DFT results

## TaNbO5 [P2/m, #10], -1.5% uniaxial strain along [010]
PBEsol results
computed smallest direct gap: 2.752 eV

## Ni3Ag3Sn2 [P4mm, #99]
vdW-DF-cx results
average DOS within approximately ±0.2 eV of the Fermi level: 0.612 states/eV per atom